DFT results

| Crystal | System | Method | Remark | Result |
|---|---|---|---|---|
| ZrO2:Nd (Pca2₁, 6.25% cation-site substitution, 1.56% of O sites vacant for charge balance) | ε = -2% (biaxial), (111) film, Zr30Nd2O63 SQS supercell, uniform P reversal, oxygen moving across the cation planes via a Pbcm structure | r²SCAN+rVV10 | 4f levels left out | V/N_cation at the transition state 33.17 Å^3; computed electronic band gap (at the transition state) 3.70 eV |
| hydroxylated w-ZnO(0001) with a bridging OH coverage of 5.6 nm⁻² | Si atom (bonded to H and 3 Cl, and to O of the surface) of intact adsorbed SiHCl3, θ = 0.92 nm⁻² | r²SCAN on r²SCAN+rVV10 geometries | the slab has an unscreened polarization field; at best metastable, as a reacted form is lower; a bond of the surface opens | ground-state Bader charge of Si 2.85 e; final-state Bader charge of Si, including the core-hole charge 2.20 e; ΔN_Bader of the adsorbate (core-hole state minus ground state, overestimates charge transfer) 0.31 |